Calculated properties

formula; space group; system; method; remark; result
TmBiO3; R3c, #161; (01-12) facet; r²SCAN; -; surface energy γ 0.79 J/m²
BaAg8; Cmcm, #63; -; PBEsol; -; "minimum optical phonon frequency at q = 0 28 1/cm; maximum zone-center phonon frequency without the nonanalytic correction 202 1/cm; Ba vibrational wavenumber (in phase with its own images) 56 1/cm"
Ti6Fe15Si7; R-3; -; r²SCAN; the magnetic order is undecided; net magnetic moment μ 0.14 μB per atom
KGaV2O7; P21/c; -; r²SCAN+U; -; E_f -2.35 eV/atom
Tl6UO12; R-3, #148; -; HSE06; -; computed min. direct gap 1.59 eV
CsVO3; Pbcm, #57; -; r²SCAN+U; -; computed min. direct gap 3.55 eV
GaSn2Bi; I-42d; -; r²SCAN+rVV10; -; "shear modulus G 21 GPa; elastic modulus 55 GPa"
Mo2GaB; P6_3/mmc, #194; spin-orbit: if heavy; anisotropic Eliashberg theory in r²SCAN; -; anisotropic Migdal–Eliashberg critical temperature Tc (r²SCAN, SOC-corrected where applicable) 0.1 K
Ba4PtBi2; I-42d; (103) surface; r²SCAN+rVV10; may be polar; surface energy γ 0.60 J/m²
Mn2GeAs3; Imm2, #44; -; r²SCAN; -; "shear modulus G 13 GPa; elastic modulus 37 GPa"
SnTa2O6; Pbcn; -; HSE06; -; net magnetic moment μ 0.00 μB per atom
CaC2-type CeC2; -; -; r²SCAN; -; bulk elastic modulus 82 GPa
ZnMn4N5; I4/m, #87; -; r²SCAN; -; "density ρ 6.38 g/cm^3; energy above the lowest-energy combination of other phases 34 meV/atom; cohesive energy 4.27 eV/atom; electronic density of states at the Fermi level N(EF) 0.13 per eV per atom"
antiperovskite Nd3InN; Pm-3m; -; r²SCAN; -; bulk elastic modulus 81 GPa
Ac2AgIn; Fm-3m, #225; (110) facet; r²SCAN+rVV10; -; surface energy γ 0.86 J/m²
CsAsS; C2/m; -; HSE06+D3; -; computed energy gap 0.62 eV
Lu4Pt3N4; P-43m, #215; -; r²SCAN+rVV10; -; net magnetic moment μ 0.00 μB per atom
CsAuSi2Br6; Pa-3, #205; -; r²SCAN; -; net magnetic moment μ 0.00 μB per atom
Sc15Ru20In4Ga; I4/m; (110) surface; r²SCAN; -; surface energy γ 1.90 J/m²
Mg2NiZnGe2; P-4m2; (112) surface, no spin; PBEsol; -; WF 4.20 eV
KBaBiWO6; P21/m; -; r²SCAN; -; net magnetic moment μ 0.00 μB per atom
K3V5O14; P-1, #2; -; r²SCAN+rVV10; -; E_f -2.53 eV/atom
Ba3CaTe2S3; P6_3/m, #176; -; r²SCAN+rVV10; -; "shear modulus G 15 GPa; elastic modulus 38 GPa"
Cu5Te4; P-3m1, #164; -; r²SCAN; -; "transport spin polarisation Pt (negative for minority spin) 0.00 %; lowest intraband plasma frequency over all polarization directions 1.95 eV; intraband plasma frequency maximised over crystal directions 3.15 eV; ρλ product 29.2 10⁻¹⁶ Ω m²; resistivity–mean free path product along the most favorable axis 23.9 10⁻¹⁶ Ω m²; resistivity–mean free path product along the least favorable axis 52.8 10⁻¹⁶ Ω m²"
Sc2CSe; R-3m; -; r²SCAN, with independent particles; -; "film extinction coefficient at 365 nm 1.42; 365 nm refractive index (RI) of the film 2.95"
Ru2NbGe; Fm-3m, #225; (111) facet; PBEsol; -; WF 4.85 eV
CoRu; Pmma; gap: HSE06, wavelength: 193, period: 100, width: 30, height: 150; an index that was given by hand; with an index that was given by hand; "WGP extinction ratio at 193 nm 30.1 dB; wire grid polarizer transmission (193 nm) 27 %; 193 nm refractive index (RI) of the film 2.04; film extinction coefficient at 193 nm 1.47"
Cs2CaP2O6; R-3m, #166; (11-20) facet; r²SCAN+rVV10; -; surface energy γ 0.82 J/m²
Mo19S32; R3m, #160; (0001) facet; r²SCAN+rVV10; -; surface energy γ 0.18 J/m²
Y2Au6Cd; I4/mmm, #139; (112) facet; PBEsol; -; WF 4.07 eV
Na2Cd3SnO6; Fddd, #70; temperature: 300; HSE06; -; phonon thermal conductivity along c at 300 K from Boltzmann transport calculations with the HSE06 hybrid functional 1.45 W/m·K
Rb2ErCl5; Pnma, #62; -; HSE06; 4f levels left out; computed min. direct gap 6.25 eV